GFN1-xTB (tight binding) run on orthorhombic ordered W0.75Mo0.25S2 [#44], (010) plane strained biaxially by +0.75% finished: mean electron effective mass = 0.76 electron masses
LDA run on B2NP [P-6m2] finished: mean electron effective mass = 0.27 electron masses
PBE run on rhombohedral Li2SnWS6 [#146] finished: mean electron effective mass = 0.32 electron masses
r2SCAN run on beta-quartz germanium(IV) oxide, under 4 GPa finished: mean electron effective mass = 0.41 electron masses
PBE run on RbNaO8I2 [R-3m] finished: mean electron effective mass = 0.61 electron masses
PBE+SOC run on perovskite barium metastannate, -0.5% uniaxial deformation along [001] finished: mean electron effective mass = 0.12 electron masses [lab value: BaSnO3 (cubic perovskite, Pm-3m): electron mass = 0.19 m_e (film, 1.6e+19 carriers per cm³, n-type, at or below this carrier density)]
PBE+D3(BJ) run on trigonal ZrSnS2Se2 [#156] finished: mean electron effective mass = 0.43 electron masses
r2SCAN+D3(BJ) run on Cs2GeF6 [Fm-3m] finished: mean electron effective mass = 0.62 electron masses
PBE run on tetragonal HfZrSi2O8 [#119], (001) plane strained biaxially by +1.6% (remark: doubtful) finished: mean electron effective mass = 2.48 electron masses
PBE+D3(BJ) run on trigonal W2Mo2SSe7 [#156], (0001) plane strained biaxially by -0.5% finished: mean electron effective mass = 0.54 electron masses
LDA run on Ca3P2 [P-3m1], +2% uniaxial strain along [11-20], other dimensions held finished: mean electron effective mass = 0.60 electron masses
r2SCAN run on orthorhombic ordered Hf0.75Ti0.25O2 [#38] (remark: doubtful) finished: mean electron effective mass = 2.62 electron masses